Within DFT (r2SCAN), Mo self-diffusion along the Σ7 (321)[-111] symmetric tilt grain boundary in bcc Mo (remark: this method missed its lab check) is found to have an Arrhenius activation energy for diffusion along [-111], including any point-defect formation term of 2.26 eV, an Arrhenius activation energy for diffusion along [1-45], including any point-defect formation term of 3.28 eV and a minimum activation energy over directions, referenced to bulk diffusion of -2.15 eV.